Calculated properties

Cs3InGe3Cl12 in No. 160
functional: r²SCAN, of the electrons alone, at long wavelengths
birefringence: 0.024
refractive index: 1.904

Li2TeO3 in No. 36
functional: r²SCAN, of the electrons alone, at long wavelengths
birefringence: 0.142
refractive index: 1.796